Calculated properties

* W₂SeTe₃, Sb incorporated on the Te sublattice (site 1 of 3) in a sheet, substitution level 1/18: HSE06 (remark: doubtful: it includes the strain energy of another functional's geometry) substitution energy 1.6 eV
* Al2S3 (R-3), Si substituting for Al (site 2 of 3), 1 in 16: PBEsol substitution energy 2.4 eV